| Crystal | Theory | Shortest interfacial contact distance [Å] | Interfacial dipole [eV] |
|---|---|---|---|
| MoP(101̄1) (P6̄m2)/Fe₃Al₂Si₃(001) (P1̄) interface | r2SCAN+rVV10 | 2.12 | -0.28 |
| Nb₅Se₄(110) (I4/m)/KLaTe₂(101̄4) (R3̄m) interface | r2SCAN+rVV10 | 2.96 | 0.19 |